DFT results

hydroxylated anatase TiO2(001), with 4.7 terminal OH per nm², reaction OH* + N2H4 → NHNH2* + H2O (surface group's replacement), 1.28 nm² cell / r2SCAN+rVV10 / net charge of the reacting Ti atom from Bader analysis of the transition state 2.24 e / net charge of the reacting O atom from Bader analysis of the transition state -1.24 e / net charge of the reacting N atom from Bader analysis of the transition state -0.80 e / net charge of the reacting H atom from Bader analysis of the transition state 0.60 e